Simulation summary

adsorbed MoO(H2O)(NH) on β-phase Mo2N(001) with a mixed Mo–N termination / rev-vdW-DF2 / maximum O-H bond length within the adsorbate: 0.99 angstrom